Compound	Space group	Case	Method	ΔE_sub [eV]
CaIrO3 (calcium iridate)	No. 182	Rh atom occupying an Ir lattice site, 1 in 6	HSE06	-0.57